First-principles data

PBEsol run on Zr2Ti5N7 (I4/mmm), W substituting for Ti (WTi) (site 3 of 3), doped with 20% tungsten finished: electronic DOS in a window of about ±0.4 eV centered on the Fermi energy = 0.439 states/eV per atom
HSE06 run on Zn3Ga2Ge3N8 (P-4), neutral Ge vacancy (VGe) (site 2 of 2), 32-atom host supercell, chemical potentials taken from the elemental phases (remark: doubtful: it includes the strain energy of another functional's geometry) finished: ΔE_f = 8.19 eV
LDA run on MoAs (11-20) surface (P-6m2), 8.3 Å thin film finished: electronic DOS in a window of about ±0.2 eV centered on the Fermi energy = 0.863 states/eV per atom
WC run on BaPdGe (P213), (001) surface, 10.1 Å film finished: electronic DOS in a window of about ±0.2 eV centered on the Fermi energy = 0.625 states/eV per atom